DFT results

Compound; Space group; System; Functional; Remark; Total energy minus that of the Imm2 configuration in which 40% of pairs are unlike [meV atom⁻¹]
monoclinic Cd4ZnSe3STe; #5; Imm2 site ordering, fraction of unlike pairs = 20%; DFT (PBEsol); doubtful: it relaxed to a cell whose proportions differ from the given one's by over 8%; 1.591